Computed values

Within r2SCAN+rVV10, octafluorocyclobutane adsorbed on bare NiAl(110) (molecular adsorbate, areal density 1.08 nm⁻²) is found to have a minimum nonbonded F(ads)···Ni(surf) distance of 3.36 Å.